Simulation summary

| Crystal | Symmetry | System | Method | Remark | Result |
|---|---|---|---|---|---|
| Nb5Ge3 | P63/mcm | - | hybrid DFT (HSE06) | - | mean density of states in a window of roughly ±0.4 eV centred on EF 0.512 states/eV per atom |
| B1 ScS | - | F_S center, 1 out of 16 | TM | - | mean density of states in a window of roughly ±0.4 eV centred on EF 0.539 states/eV per atom |
| HfV2H4 | I41/a | - | MN12-L | - | mean density of states in a window of roughly ±0.4 eV centred on EF 0.427 states/eV per atom |
| D03 Mn₃Si | - | Bi_Si center, doped with 25% bismuth | DFT (r2SCAN) | doubtful: the cells may be in different spin or electronic states, so their differences needn't come from the stated change | mean density of states in a window of roughly ±0.4 eV centred on EF 0.668 states/eV per atom; degree of spin polarisation around EF -17.53 %; M_tot per cell 34.25 μB; maximum local spin moment 3.139 μB |
| hexagonal BaPtZn | P6₃/mmc | Al_Zn center, doped with 25% aluminum | sX-LDA | - | mean density of states in a window of roughly ±0.4 eV centred on EF 0.440 states/eV per atom |
| Hf4S2Se5Te | P3m1 | neutral S vacancy (site 1 of 2), 48-atom cell | HSEsol | - | mean density of states in a window of roughly ±0.4 eV centred on EF 0.169 states/eV per atom |
| tetragonal YSc₂Al | P4mm | In_Al center, 1 out of 8 | r²SCAN+rVV10 | - | mean density of states in a window of roughly ±0.4 eV centred on EF 1.126 states/eV per atom |
| hexagonal ZrSe₂ | P6̄m2 | - | rev-vdW-DF2 | - | mean density of states in a window of roughly ±0.4 eV centred on EF 0.335 states/eV per atom |
| cubic WAl₁₂ | Im3̄ | Rh_W center, 1 out of 4 | DFT (PBEsol) | doubtful | mean density of states in a window of roughly ±0.4 eV centred on EF 0.300 states/eV per atom |
| La2Au4CuGa3 | P-4m2 | - | WC | - | mean density of states in a window of roughly ±0.4 eV centred on EF 0.551 states/eV per atom |
| W2B | I4/mcm | Cr substituting for W, 1 in 16 | hybrid DFT (HSE06) | - | mean density of states in a window of roughly ±0.4 eV centred on EF 0.399 states/eV per atom |
| orthorhombic PtAg₂Cu₃ | Pmmm | - | r²SCAN+D3(BJ) | - | mean density of states in a window of roughly ±0.4 eV centred on EF 0.321 states/eV per atom |
| orthorhombic VRu₂Zn | Immm | - | DFT (PBEsol) | - | mean density of states in a window of roughly ±0.4 eV centred on EF 0.820 states/eV per atom; G_Hill 89.09 GPa; E_Hill 239.3 GPa; νH 0.343; longitudinal wave speed cL in a polycrystal 6.070 km/s; isotropic aggregate VS 2.967 km/s |
| Ca2Pt7CuP3 | I-4m2 | - | AM05 | - | mean density of states in a window of roughly ±0.4 eV centred on EF 0.447 states/eV per atom |
| tetragonal Ni₆InGa | P4/mmm | In_Ni⁰ center (next to 4 In and 8 Ni), supercell of 32 atoms | DFT (r2SCAN) | - | mean density of states in a window of roughly ±0.4 eV centred on EF 0.643 states/eV per atom; degree of spin polarisation around EF -41.56 %; M_tot per cell 5.102 μB; maximum local spin moment 0.455 μB |
| triclinic MgNiZn₁₁ | P1̄ | - | DFT (PBEsol) | doubtful: the k-mesh, or the interpolation on it, may be too coarse | mean density of states in a window of roughly ±0.4 eV centred on EF 0.293 states/eV per atom |